Simulation summary

amorphous InGaZnO4 (a-InGaZnO4), O atom (bonded to 1 In and 2 Ga; 2.78 Å from the defect) at an O vacancy holding one H (charge -1; as H on metal; the missing O was bonded to 3 In and 1 Zn; nearest metals Zn at 1.7 Å, In at 2.0 Å, In at 2.3 Å, In at 2.3 Å and Zn at 3.0 Å)
functional: DFT-r2SCAN
remark: not checked against measurements; a learned potential made the glass; it may ionize in a larger cell; metals trap two of the electrons, and in HSE06 such forms are almost never as stable as charge +1; without the cell's charged background, about 0.2 eV higher per unit of positive charge; with the core hole its sign may differ
initial-state ΔBE(O 1s) vs. the O mean in the defect-free film: -0.23 eV
initial-state contribution to the O 1s binding energy shift, referenced to the same atom with no defect present: 0.05 eV

clean silicon (001) 2×1 surface with one carbon atom in the nearest like top-layer site not bonded to the site, reaction PH3(g) → PH2* + H* (dissociative adsorption) at the two atoms of one dimer (bare Si and bare Si), 2.36 nm² simulation cell
functional: transition-state theory on rev-vdW-DF2//r2SCAN+rVV10
remark: r2SCAN+rVV10 missed its lab check on barriers
log₁₀ of the first-order rate constant for reaction from the adsorbed state, in s⁻¹, at 1000 °C: 10.2